Simulation summary

At the DFT (PBEsol) level, orthorhombic HfTaNiSi3 [Amm2] shows a formation energy per atom of -0.52 eV atom⁻¹.
At the DFT (PBEsol) level, cubic CsSrIrH6 [F-43m] shows a formation energy per atom of -0.49 eV atom⁻¹.
According to GAM, Ni6InSn [P-6m2] has a theoretical band gap of 0.00 eV.
According to r2SCAN+D3(BJ), LiSeS7 [Cm] has a volume of 21.1 Å³/atom.
According to PET-OMAD-S (machine-learned potential), orthorhombic YIn2AlN4 [Pmm2] has a Debye temperature from elastic constants of 390.4 K.
According to MGGAC, rhombohedral Zr2Pt2GeSn [R3m] has an average electron effective mass of 0.86 mₑ.
According to r2SCAN meta-GGA, monoclinic NaSbO2 (sodium metaantimonite) [C2/c] has a mh* (harmonic average over directions) of 0.941 mₑ.
At the DFT (PBEsol) level, monoclinic Tl3In2I5 [C2/m] shows a Hill shear modulus of 7.30 GPa, a VRH Young's modulus of 19.30 GPa, an isotropic Poisson ratio (VRH) of 0.321, a vL (polycrystal) of 2.132 km s⁻¹ and a polycrystalline shear wave velocity of 1.094 km s⁻¹.
At the HSE06 hybrid DFT level, trigonal ZrCo2P2 [P-3m1] (+1% axial strain in the [11-20] direction) shows a volume of 13.7 Å³/atom.
At the r2SCAN meta-GGA level, Bi2O2Se [I4/mmm] (+1% uniaxial strain along [100]) (remark: without LO-TO splitting) shows a highest optical phonon frequency at Γ of 430 cm-1.
According to DFT (PBEsol), tetragonal La6InAgZn4 [I4/mmm] (remark: without LO-TO splitting) has a highest optical phonon frequency at Γ of 139 cm-1.
At the evGW0@r2SCAN level, 6H-CdI2 [P3m1] shows a theoretical band gap of 3.86 eV. When CdI2 (phase not stated) is measured, the band gap is 3.5 eV.
At the revM06 level, tetragonal Ba3ZnN2O [P4/mmm] shows a volume of 22.4 Å³/atom.
At the EAM (force field) level, orthorhombic CoCu7 [Fmmm] shows a Debye temperature from elastic constants of 352.6 K.
According to PET-OMat-S (machine-learned potential), hexagonal Ti2Nb3N5 [P-6m2] has a Hill shear modulus of 187.0 GPa, a VRH Young's modulus of 461.1 GPa, an elastic stiffness constant C11 of 537.9 GPa, an elastic stiffness constant C12 of 157.0 GPa, an elastic stiffness constant C13 of 127.8 GPa and an elastic stiffness constant C33 of 702.1 GPa.
At the r2SCAN+rVV10 level, hexagonal SnMoTe4 [P-6m2] shows a formation energy per atom of -0.07 eV atom⁻¹.
At the PET-MAD-S 1.6 (machine-learned potential) level, In2AlP2As [P3m1] (-1.5% biaxial strain in the (0001) plane) shows an average lattice thermal conductivity at room temperature of 33.24 W/m·K, a basal-plane (⊥ c) lattice thermal conductivity at room temperature of 36.25 W/m·K, a lattice thermal conductivity κL along c at room temperature of 27.22 W/m·K and a directionally averaged lattice thermal conductivity at room temperature without isotope scattering of 33.33 W/m·K.
At the SevenNet-l3i5 (machine-learned potential) level, zinc blende cadmium(II) selenide [F-43m] (-1.5% axial strain in the [110] direction) (remark: without LO-TO splitting) shows a highest optical phonon frequency at Γ of 164 cm-1. In the lab, unstrained CdSe (zincblende, F-43m) shows a zone-centre TO phonon of 169 cm⁻¹ (300 K).
According to HSE06 hybrid DFT, BaAu3Ag2 [P6/mmm] has a formation energy per atom of -0.34 eV atom⁻¹.
At the SOGGA level, triclinic SrAgIBr5 [P1] shows an average DOS within approximately ±0.4 eV of the Fermi level of 0.318 states/eV per atom and an excess enthalpy over a mechanical mixture of P-1 SrAgBr6 and P-1 SrAgI6 of 20.64 meV/atom.
According to DFT-LDA, rhombohedral Al5P3BiSb [R3m] (remark: doubtful: it includes the strain energy of another functional's geometry) has a formation energy per atom of -0.28 eV atom⁻¹.
According to DD-r2SCANH, orthorhombic Al6PAs5 [C222] ((001)-plane biaxial strain: +0.75%) has a theoretical band gap of 2.20 eV.
According to HSE06 hybrid DFT, monoclinic Mg2Se3S [Pm] has a volume of 23.7 Å³/atom.
At the PET-OMat-S (machine-learned potential) level, HgZnSn2Sb4 [I-4] (+3% shear strain between [110] and [001]) (remark: without LO-TO splitting) shows a highest optical phonon frequency at Γ of 175 cm-1.
According to SG4, antiperovskite Ti3InN (+4.5% strain along [001], no Poisson relaxation) has an E_strained − E_unstrained of 12.60 meV/atom and a uniaxial stress (tension positive) of 6.930 GPa.
At the TASK level, trigonal BaSbAs [P3m1] shows an average DOS within approximately ±0.2 eV of the Fermi level of 0.183 states/eV per atom.
At the HSE06 hybrid DFT level, cubic InNiSb [F-43m] shows an average DOS within approximately ±0.2 eV of the Fermi level of 0.269 states/eV per atom and a mean Fermi velocity ⟨vF⟩ of 9.267 10⁵ m/s.
According to AM05, tetragonal Sr3CaS2O2 [P4/mmm] has a mh* (harmonic average over directions) of 0.775 mₑ, a Hill shear modulus of 42.75 GPa, a VRH Young's modulus of 104.5 GPa, a maximum phonon frequency at Γ (simulation cell) of 320.0 cm-1, an isotropic Poisson ratio (VRH) of 0.222 and a vL (polycrystal) of 5.624 km s⁻¹.
At the GFN1-xTB (tight binding) level, eta-Ti3N2 (remark: without LO-TO splitting) shows a highest optical phonon frequency at Γ of 415 cm-1.
According to HSE12s, orthorhombic MoPtNi2 [Pmm2] (remark: doubtful: it includes the strain energy of another functional's geometry) has an E − E(I-4m2) of 43.57 meV/atom.
According to PET-OMAD-S (machine-learned potential), monoclinic PbSi5 [C2/m] ((001)-plane biaxial strain: +1.2%) has a lowest zone-centre optic mode frequency (negative when imaginary) of 39.92 cm-1.
According to DFT (PBEsol), tetragonal MgAl2Te4 [P-42m] has a theoretical direct band gap of 1.572 eV.